Simulation summary

formula	symmetry	case	theory	result
La2PtSe(11-20)	P6_3/mmc	t_film = 10.3 Å	rev-vdW-DF2	D(E) averaged from about 0.2 eV below to about 0.2 eV above E_F 0.714 states/eV per atom
LaPdAs(11-20)	P6_3/mmc	t_film = 6.5 Å	HSE06	calculated electronic band gap 0.4 eV
La2Pd6Al	-	slab model of the (10-10) surface, thickness t ≈ 10 Å (ordered-cell indices)	PBEsol+SOC	D(E) averaged from about 0.2 eV below to about 0.2 eV above E_F 0.436 states/eV per atom
Cr2MnPd9	P4/mmm	Zn substituting for Pd (site 3 of 4), 1 in 36	EV93	D(E) averaged from about 0.4 eV below to about 0.4 eV above E_F 1.168 states/eV per atom; spin polarisation of the electronic states near the Fermi level 39.86 %; max. atomic spin moment m_s 3.999 μ_B